At the hybrid DFT (HSE06) level, the B_Mg-V_Mg associate in rock-salt magnesium monoxide (charge-state-specific ground-state geometry) (remark: not checked against measurements) shows a minimum eigenvalue of the elastic dipole tensor P(q = -1), electron chemical potential at the VBM (positive for a defect that expands the host) of -2.7 eV, a second-largest principal value of the elastic dipole tensor Pij at q = -1 with the Fermi level at the valence band edge (positive sign for expansion) of 0.8 eV and a maximum principal elastic dipole, charge -1, EF − E_VBM = 0 (positive for expansion) of 8.1 eV. At the TASK level, an O vacancy near the interface of SiO2 on Si-strained Si0.5Ge0.5(001) (2.7 Å from interface 1 in a-SiO2, coordinated by 2 Si) (remark: one site in one model; one charge is only metastable; the same calculation in HSE06 missed its lab check) shows a +1/0 CTL relative to the Si0.5Ge0.5 VBM of -3.45 eV. At the transition-state theory on r2SCAN+rVV10 level, the reaction Si-Si + H2 → Si-H + H-Si of one molecule with one Si-Si bond in amorphous Si:H at 10 at.% H concentration (cell composition H12Si108) (for one 2.36 Å bond taken as typical, between an attacked Si with 4 Si nearest neighbours and a leaving Si with 4, at 88°, 102° and 111° to the bond) (remark: not checked against measurements; a learned potential made the glass; other bonds change too; may be several orders of magnitude too high; no tunnelling or back reaction) shows a log10(k/s⁻¹) at 25 °C, with the molecule already next to the bond of -12.5. According to rev-vdW-DF2//r2SCAN+rVV10, the reaction Y* + 3 F* + SiCl4(g) → Y vacancy + YF2Cl(g) + SiFCl3(g) at a top Y atom (originally bonded to 3 O and 3 F) on fluorinated (111) surface of cubic bixbyite Y2O3, 3.1 F atoms/nm² (1.94 nm² surface cell) (remark: r2SCAN+rVV10 missed its lab check on which materials etch) has an overall reaction energy per atom removed of 7.45 eV. According to RPBE, Al at the Σ13 (510)[001] symmetric tilt grain boundary in bcc Mo (one solute atom per 0.76 nm²) (remark: only its sign in r2SCAN was checked against measurements) has a change in ideal work of separation per segregant atom, Rice-Wang thermodynamic model, segregant at its most favourable site on either fracture surface (negative if embrittling) of -0.87 eV. At the DFT (PBEsol) level, Cl replacing W at the coincidence heterointerface of the tetragonal polymorph of WSi2, (110) face, and the Ta-terminated (0001) face of WC-prototype TaN (Γ = 1/0.71 atoms/nm², 4:9 interface supercell, twisted by 0.2°, TaN lattice strained 3.1% and 2.3%) (remark: the same calculation in r2SCAN missed its lab check; an idealized interface, with no sites tried inside the TaN; the conductor would break within itself first) shows a free-surface minus interface segregation energy per solute atom (Rice-Wang, negative = embrittling), with the solute on the WSi2 fracture surface of -3.22 eV. At the RPBE//rev-vdW-DF2 level, the reaction CH3CH2CH2* → CH3CH2CH* + H* on Ru(10-11) shows a reaction barrier measured from the adsorbed reactant of 0.38 eV. According to r2SCAN-D4//ωB97X-D3(BJ), the gas-phase dissociative electron attachment e⁻ + TeO(OH)2 → Te(OH)2⁻ + O (remark: not checked against measurements) has a minimum energy thermochemically required for the reaction at 0 K of 3.18 eV. According to scalar-relativistic MP2, the Ne + Tc system (two neutral atoms in free space) (lowest state identified, spin-unrestricted SCF) (remark: unlike r2SCAN's) has a net number of unpaired electrons at 1.6 Å of 5. According to ωB97M-V//ωB97X-D3(BJ), the abstraction reaction PtCl2(CO)2 + H → PtCl(CO)2 + HCl in the gas phase (remark: this method missed its lab check on transition metals' reaction enthalpies; strong spin-orbit coupling is left out) has an enthalpy of reaction at 298 K of -111.4 kJ/mol, a molar Gibbs energy change on reaction at 100 °C and a pressure of 1 bar of -135.1 kJ/mol, a molar Gibbs energy change on reaction at 200 °C and a pressure of 1 bar of -141.1 kJ/mol, a molar Gibbs energy change on reaction at 300 °C and a pressure of 1 bar of -146.8 kJ/mol and a molar Gibbs energy change on reaction at 400 °C and a pressure of 1 bar of -152.2 kJ/mol. At the r2SCAN-D4//ωB97X-D3(BJ) level, the gas-phase protolysis Mo(CH2CHCH2)Cp(CO)2 + HI → Mo(CH2CHCH2)I(CO)2 + CpH (remark: the same calculation in ωB97M-V missed its lab check on activation energies; DFT didn't confirm the whole path; the saddle lies below the separated products; part of the path wasn't followed, so the barrier may be higher) shows an activation enthalpy ΔH‡ at 298 K relative to separated reactants (singlet pathway) of 73.1 kJ/mol. At the HSE06 on r2SCAN+rVV10 geometries level, silicon-doped monoclinic HfO2, S.G. P21/c, 3.12% cation-site doping, 1.56% of O sites vacant and uncompensated (fully relaxed, single Hf31SiO63 SQS) (remark: not checked against measurements) shows an E_HOMO − E_HOMO(polar Pca2_1 phase), anion-aligned of -1.24 eV and a conduction-band-minimum shift from the polar Pca21 phase's value, anion-aligned of -0.57 eV. According to HSE06 ΔSCF on r2SCAN+rVV10 geometries, a C atom (bonded to H and 2 C; one of 3 alike) of intact adsorbed pyridine on am-HfO2 with a surface OH concentration of 6.7 per nm² (surface coverage 0.84 nm⁻²) (remark: its lab check passed, but had no case like this; one small patch, and a learned potential made the glass) has a C 1s core ionization energy (relative to the vacuum level of the surface with no adsorbate, calibrated using one experimental peak) of 290.04 eV. At the HSE06 on r2SCAN geometries level, a Ga atom (bonded to 4 O; 3.89 Å from the defect) at interstitial H (charge +1; as a hydroxyl; nearest metals Zn at 2.5 Å, Ga at 2.7 Å, In at 2.8 Å, Zn at 2.9 Å and Zn at 3.0 Å) in low-density a-InGaZnO4 model with ρ = 5.53 g·cm⁻³ (remark: such values missed their lab check; a learned potential made the glass) shows a C_Q (e²qQ/h) of ⁷¹Ga of -19.0 MHz. According to DFT (r2SCAN), diffusion of Ag along the Σ9 (221)[1-10] symmetric tilt grain boundary of fcc Au (remark: this method missed its lab check) has an excess energy of Ag on a substitutional site over the most favorable Ag configuration there of 0.00 eV, a relative energy of the substitutional Ag–vacancy pair on Au sites, referenced to the most stable Ag state there of 0.40 eV and an energy of interstitial or interstitialcy Ag above the most favourable Ag configuration there of 0.79 eV. According to unimolecular rate theory on ωB97M-V//PBE0-D3(BJ), gaseous Al(acac)I2 (10 Pa in 100 Pa of N2, acac: acetylacetonate) (remark: this method missed its lab check on main-group rates; faster routes may be missing) has an upper bound on the total one-step unimolecular decomposition rate constant, as log10(k/s⁻¹), at 100 °C of -27.9, an upper bound on the total one-step unimolecular decomposition rate constant, as log10(k/s⁻¹), at 200 °C of -18.0, an upper bound on the total one-step unimolecular decomposition rate constant, as log10(k/s⁻¹), at 300 °C of -12.4, an upper bound on the total one-step unimolecular decomposition rate constant, as log10(k/s⁻¹), at 400 °C of -8.4 and a temperature giving an upper bound of 0.01 s⁻¹ on the total first-order rate constant for one-step unimolecular decomposition of 660 °C. At the rev-vdW-DF2 with HSE06 band edges level, O_Se in 2H-molybdenum(IV) selenide [P63/mmc, No. 194] (atoms exchanged with reservoirs of the pure elements) (remark: not checked against measurements) shows an E_form (EF at midgap) of -1.44 eV and a q minimizing the formation energy E_f(q) at EF = Eg/2 above the VBM of 0.00 e. At the PBE0-D3(BJ)/SMD//B3LYP-D4 with 12 explicit outer waters level, the formation of the [Cu(CH2N5)(OH)]⁻ anion by H⁺ release from aqueous [Cu(CH2N5)(H2O)] (ligand, in any protonation state: 5-aminotetrazolate) (remark: the same calculation in ωB97M-V/SMD missed its lab check; the method's mean absolute error on like measurements is 2.2 log units) shows an acidity constant pK_a at 25 °C of 6.3. According to r2SCAN+rVV10, N2 on an initially clean (10-10) surface of GaN (molecularly adsorbed at 1.01 per nm²) has a distortion energy of the surface on adsorption of 0.01 eV, a deformation energy of the adsorbate of 0.00 eV, an adsorbate-surface interaction energy relative to the deformed fragments of -0.29 eV, a nonlocal correlation contribution to the adsorption energy (dispersion) of -0.11 eV, an adsorption-induced change in zero-point energy of 0.03 eV and a highest-frequency harmonic mode of the adsorbate of 2422 cm^-1. At the binary-encounter-Bethe (BEB) theory on Hartree-Fock orbitals with an ωB97M-V threshold level, gaseous ReCl2 (name: rhenium dichloride) (remark: not checked against measurements; Hartree-Fock's electronic state may differ from DFT's) shows a Maxwellian-averaged ionization rate coefficient at an electron temperature of 2 eV of 2.8e-16 m³/s, a Maxwellian-averaged ionization rate coefficient at an electron temperature of 3 eV of 2.4e-15 m³/s, a Maxwellian-averaged ionization rate coefficient at an electron temperature of 5 eV of 1.6e-14 m³/s and a Maxwellian-averaged ionization rate coefficient at an electron temperature of 10 eV of 8.3e-14 m³/s. At the r2SCAN+rVV10 level, a top Si atom (originally bonded to 3 O and 1 F) carrying 1 NMe2 (the surface has 1 F fewer) on F-covered α-cristobalite SiO2(101), 4.9 F per nm² (1.63 nm² surface cell) shows a Bader atomic charge of Si of 3.32 e, a Q_Bader(ligands, total) of -0.76 e, a Si atom outward displacement of 0.10 Å, a shortest surface bond of the Si atom of 1.63 Å and a no. of Si-surface bonds left of 3. According to rev-vdW-DF2, the elementary step CHCHCHC* + * → CHCHCC* + H* on CoSi2(111) with Si termination (remark: not checked against measurements) has a reaction energy at infinite separation of the adsorbed species of 0.57 eV. At the DFT (r2SCAN) level, one F atom replacing one O atom in amorphous In-Ga-Zn oxide (In:Ga:Zn atomic ratio 2:3:1) (on a host O site, original nearest neighbours Ga (1.94 Å), Ga (2.06 Å), In (2.23 Å) and In (2.37 Å)) (remark: a learned potential made the glass; not checked against measurements; one site in one model) shows a V_O filling energy per ½F2 (charge 0 vacant, +1 occupied, εF at the CBM, negative if energy is released) of -5.15 eV and a V_O filling energy per ½F2 (charge +2 vacant, +1 occupied, εF at the CBM, negative if energy is released) of -4.70 eV. According to RPBE//rev-vdW-DF2, the hydrogenation of hfac* by CH3OH* to hfacH* and CH3O* on Rh(211) (Hhfac: hexafluoroacetylacetone (enol), hfac: hexafluoroacetylacetonate) has an E_act vs. separately adsorbed reactants of 0.19 eV.